At the r²SCAN level, F on O's site next to Zr on Si's site in α-quartz SiO2 (P3221) (charge +1, atom: O with 1 Si at 1.62 Å and 1 Zr at 1.90 Å, 1.9 Å from the defect) shows a Bader charge of O (ground state) of -1.40 e and a change in the Bader charge of O (from the perfect crystal) of 0.22 e.